{"compound": "rhombohedral BaSr2As2O8", "space_group": "R-3m", "system": "element: O", "method": "r²SCAN", "average screening contribution to the O 1s shift [eV]": 2.09}